Crystal & Space group & Functional & Volumetric mass density [g/cm^3] & ⟨d_NN⟩ [Å] & Unit-cell edge length a [Å] & Unit-cell parameter b [Å] & Cell length c [Å] & Mean Mn–neighbor distance (8 nearest neighbors) [Å] \\
\hline
Al2MnRe3 & No. 38 & r²SCAN & 13.61 & 2.571 & 4.160 & 4.161 & 9.411 & 2.579 \\